First-principles data

Within GGA-PBEsol, NaCrF6 (R-3) is found to have a density of states within about 0.4 eV of the Fermi level of 0.520 states/eV per atom, a spin polarisation near the Fermi level of 99.53 % and a largest spin moment on one atom of 0.869 μB. Within r²SCAN, Zr2Zn3 (P4/mbm) is found to have an energy of formation of -0.33 eV/atom. Na₂CrO₄ (I-42m, No. 121) was studied in GGA-PBEsol, where its computed widest gap near the Fermi level equals 2.988 eV and its computed gap between filled and empty levels equals 2.988 eV. Within r2SCAN+rVV10, the point defect Co_Nb (12-fold site) in Nb₅Se₄ (I4/m, No. 87) (substitution level 1/15) is found to have a density of states within about 0.4 eV of the Fermi level of 0.530 states/eV per atom, a spin polarisation near the Fermi level of -3.93 %, a net spin moment of the cell of 1.087 μB and a largest spin moment on one atom of 1.461 μB. Within r²SCAN, ZnCdHg₆S₄Te₂Se₂ (Cm, No. 8) is found to have an energy of mixing from CdHg3S2TeSe and ZnHg3S2TeSe in the Imm2 structure of 0.392 meV/atom. Cu3GeO4 (Pmn21) was studied in r²SCAN, where its energy of formation equals -0.95 eV/atom. Within MACE-MPA-0+D3(BJ) (machine-learned potential), Ba₂LaTaO₆ (C2/m, No. 12) is found to have a bulk modulus of 128 GPa. The point defect Pt_Fe (site 1 of 4) in Fe₁₃Ge₃ (Pm-3m, No. 221) (substitution level 1/26) was studied in r²SCAN, where its density of states within about 0.4 eV of the Fermi level equals 0.729 states/eV per atom, its spin polarisation near the Fermi level equals -47.83 %, its net spin moment of the cell equals 60.6 μB and its largest spin moment on one atom equals 2.699 μB. the Na₄TlI₅ (010) surface (Immm, No. 71) (13.2 Å slab) was studied in r²SCAN, where its ionization energy equals 5.81 eV. The point defect Ge_Sn (site 1 of 2) in SrCaSn₂Te₄ (P2/m, No. 10) (substitution level 1/8) was studied in HSE (remark: doubtful: it includes the strain energy of another functional's geometry), where its substitution energy equals 0.78 eV. The (10-10) surface of Nb2ZnAl3 (P63/mmc) (8.9 Å film) was studied in r2SCAN+SOC, where its work function equals 4.22 eV. Within r²SCAN, a film with its surfaces parallel to the (010) planes of CoPt₃Ni₃ (about 7 Å thick, orientation given in the ordered crystal's axes, with gold in place of the outermost platinum) is found to have a density of states within about 0.2 eV of the Fermi level of 0.939 states/eV per atom, a spin polarisation near the Fermi level of -63.86 % and a largest spin moment on one atom of 2.138 μB.